According to LDA+SOC, the tetragonal CaGa₃Al(100) surface [I4mm] (film 10.8 angstroms in thickness) has an electronic density of states near the Fermi level (within about 0.2 eV) of 0.357 states/eV per atom. According to PBEsol, the orthorhombic Zr₃N₂(100) surface [Immm] (film 9.8 angstroms in thickness) has an electronic density of states near the Fermi level (within about 0.2 eV) of 0.696 states/eV per atom. According to HSE06, the tetragonal Ir₅Pt(110) surface [P4/mmm] (film 5.8 angstroms in thickness) has an electronic density of states near the Fermi level (within about 0.2 eV) of 1.005 states/eV per atom. At the r2SCAN level, the orthorhombic BaAg₂AlSe₄(010) surface [I222] (film 10.7 angstroms in thickness) shows an electronic density of states near the Fermi level (within about 0.2 eV) of 0.415 states/eV per atom. According to BEEF-vdW, the trigonal Y₂CuAl₃(112̄0) surface [P3m1] (film 4.4 angstroms in thickness) has an electronic density of states near the Fermi level (within about 0.2 eV) of 0.911 states/eV per atom. According to HSE06, the L21 GdPd₂In(110) surface (film 7.1 angstroms in thickness) has an electronic density of states near the Fermi level (within about 0.2 eV) of 0.477 states/eV per atom, an electron spin polarization in an energy window around E_F of -10.63 % and a largest single-site spin moment (m_max) of 7.154 μB. According to rMS-RPBEl, monoclinic InAuAs₂ [C2/m] has an electronic density of states near the Fermi level (within about 0.2 eV) of 0.234 states/eV per atom and a mean carrier speed at the Fermi energy of 9.179 10⁵ m/s. At the optB88-vdW level, the tetragonal Ru₄Rh₅(110) surface [I4/mmm] (film 11.3 angstroms in thickness) shows an electronic density of states near the Fermi level (within about 0.2 eV) of 1.309 states/eV per atom. According to HSE06, the (110) surface of PtAu4Ag [Cmc21] (8.4 Å film) (remark: doubtful) has an electronic density of states near the Fermi level (within about 0.2 eV) of 0.346 states/eV per atom. According to r2SCAN, the tetragonal Ba₂Zn(101) surface [I4/mcm] (film 8.2 angstroms in thickness) has an electronic density of states near the Fermi level (within about 0.2 eV) of 1.399 states/eV per atom. According to HSE06, a (010)-oriented film of Hf₂CuGe (~8 Å thick, indexed on the ordered crystal's axes, outermost Cu replaced by Au) has an electronic density of states near the Fermi level (within about 0.2 eV) of 0.585 states/eV per atom. At the PBEsol level, the hexagonal LaNiGa(112̄0) surface [P6₃/mmc] (film 4.3 angstroms in thickness) shows an electronic density of states near the Fermi level (within about 0.2 eV) of 0.970 states/eV per atom. At the r2SCAN level, the rhombohedral ordered InAs₀.₂Sb₀.₈(112̄0) surface [R3̄m] (film 6.3 angstroms in thickness) (remark: doubtful) shows an electronic density of states near the Fermi level (within about 0.2 eV) of 0.377 states/eV per atom. According to PBEsol, rhombohedral ZnNbF₆ [R3̄] has an electronic density of states near the Fermi level (within about 0.2 eV) of 1.702 states/eV per atom, a VRH shear modulus G of 19.20 GPa, a Young's modulus (Voigt–Reuss–Hill average) of 42.76 GPa, a C11 of 36.63 GPa, a C12 of -7.71 GPa and a C13 of 20.18 GPa. At the HSE03 level, the tetragonal BaCaPt(100) surface [P4/nmm] (film 9.4 angstroms in thickness) shows an electronic density of states near the Fermi level (within about 0.2 eV) of 0.453 states/eV per atom. According to PBEsol, the tetragonal Fe₅Co₄(110) surface [I4/mmm] (film 17.8 angstroms in thickness) has an electronic density of states near the Fermi level (within about 0.2 eV) of 0.784 states/eV per atom, an electron spin polarization in an energy window around E_F of -56.05 % and a largest single-site spin moment (m_max) of 2.777 μB. At the r2SCAN level, the hexagonal La₃RhNi₂Sn₃(101̄0) surface [P6̄2m] (film 12.8 angstroms in thickness) shows an electronic density of states near the Fermi level (within about 0.2 eV) of 0.491 states/eV per atom. According to r2SCAN, Ta2Ti3C5 [Immm] has an electronic density of states near the Fermi level (within about 0.2 eV) of 0.270 states/eV per atom. According to HSE06, BaRuIrGe2 [I-4m2] has an electronic density of states near the Fermi level (within about 0.2 eV) of 0.315 states/eV per atom. According to vdW-DF3-opt2, the hexagonal Cu₅Al(101̄0) surface [P6̄2m] (film 7.6 angstroms in thickness) has an electronic density of states near the Fermi level (within about 0.2 eV) of 0.336 states/eV per atom. At the PBEsol+SOC level, the tetragonal UNCl(100) surface [P4/nmm] (film 11.4 angstroms in thickness) (remark: doubtful) shows an electronic density of states near the Fermi level (within about 0.2 eV) of 1.584 states/eV per atom. According to r2SCAN, the monoclinic Hf₂CoSn(100) surface [P2₁/m] (film 10.9 angstroms in thickness) has an electronic density of states near the Fermi level (within about 0.2 eV) of 0.692 states/eV per atom. According to r2SCAN, the (010) surface of In2Al [Fddd] (7.2 Å film) has an electronic density of states near the Fermi level (within about 0.2 eV) of 0.478 states/eV per atom. At the PBEsol level, tetragonal SrIr₂In₂ [P4/nmm] shows an electronic density of states near the Fermi level (within about 0.2 eV) of 0.413 states/eV per atom.